{"compound": "Rb₂AgBiCl₆", "space_group": "Fm3̄m, #225", "method": "HSE06+D3", "calculated band gap E_g [eV]": 2.76}